Simulation summary

## Ta2IrO6 (space group P-3m1, trigonal)
DFT-PBEsol results
lowest optical phonon at the zone centre (negative if imaginary): 70.00 cm⁻¹

## Li14MnCuO9 (space group P3, trigonal)
SevenNet-0 (machine-learned potential) results
volume: 9.6 Å³/atom

## Sc2IrNi2Pt (space group P1, triclinic)
DFT-HSE06 results
remark: doubtful: it includes the strain energy of another functional's geometry
energy relative to the C2/m order: 23.59 meV/atom

## C2H8IN (space group C2/m, monoclinic), at 3 GPa
GLLB-SC results
remark: doubtful
hole mass (harmonic mean over directions): 2.534 m_e